compound	symmetry	system	theory	remark	result	lab value
tetragonal WSi2	-	(001) facet, 7.9 Å thick film	PBE	-	WF 4.54 eV	WSi2 (I4/mmm): work function 4.62 eV
SnGe3Si8	P1	-	PBEsol	-	E_f 0.04 eV/atom	-
tetragonal AgGaS2	-	(110) facet, 6.0 Å thick film	LDA	-	electron affinity (EA) 4.56 eV	-
Pd3B	Pnma	(001) facet, 4.8 Å thick film	PET-MAD-S 1.6 (machine-learned potential)	-	γ_surf 1.45 J/m²	-
SnSi4CGe4	Cm	-	GFN1-xTB (tight binding)	-	DOS near EF (about ±0.4 eV) 0.113 states/eV per atom	-
FeAsS	P21/c	(010) facet, 5.6 Å thick film	HSE06	doubtful	calculated Eg (direct) 1.260 eV	bulk FeAsS (P21/c): band gap 0.78 eV
HfZrN2I2	R3m	-	LDA	-	effective mass of electrons 0.95 m0	-
BeZn2S2Te	Imm2	(010) facet, 7.8 Å thick film	PBEsol	-	electron affinity (EA) 3.24 eV	-